{"formula": "Ag3RhF7", "sg": "Cm", "xc": "r2SCAN", "Vzz at the Rh nucleus [×10²¹ V/m²]": -4.15, "ηQ(Rh)": 0.29}
{"formula": "SnSbAs2", "sg": "Cm, no. 8", "xc": "r2SCAN+rVV10", "E_f [eV atom⁻¹]": -0.02}
{"formula": "YPdGa", "sg": "Pnma", "xc": "r2SCAN", "C44 [GPa]": 44.7, "C55 [GPa]": 11.5, "C66 [GPa]": 22.9}
{"formula": "CsRbEu2Sb2", "sg": "P4mm", "case": "151Eu Mössbauer spectrum", "xc": "r2SCAN+rVV10", "isomeric shift of Eu referred to EuF3 [mm/s]": -9.5, "electric quadrupole interaction parameter eQV_zz for europium [mm/s]": 7.02, "Vzz at the Eu nucleus [×10²¹ V/m²]": 5.58, "ηQ(Eu)": 0.07}